MnNiN (manganese nickel nitride) [#18], (2,2) superlattice by SevenNet-0 (machine-learned potential) -> bulk modulus 159 GPa
ZrTa2NiSi4 (zirconium tantalum nickel silicide) [#6] by SevenNet-0 (machine-learned potential) -> volume 15.8 Å³/atom
Ir3SiGe [#13], (2,2) superlattice by r2SCAN -> density of states within about 0.4 eV of the Fermi level 0.222 states/eV per atom
Sc2Se3 (scandium sesquiselenide), 2D slab by mTASK -> calculated smallest direct gap 3.093 eV